Calculated properties

low-density non-crystalline InGaZnO4 (mass density 5.53 g/cm³), O atom (bonded to 1 In and 3 Zn; 3.52 Å from the defect) at an O vacancy holding one H (charge +1; as H on metal; the missing O was bonded to 1 Ga and 2 Zn; nearest metals Zn at 2.1 Å, Ga at 2.2 Å, Zn at 2.5 Å, Zn at 3.3 Å and Ga at 3.8 Å)
functional: r²SCAN
remark: such values missed their lab check; a learned potential made the glass; includes a lasting rearrangement of the glass
quadrupole coupling C_Q of ¹⁷O: 1.67 MHz
field-gradient asymmetry η: 0.62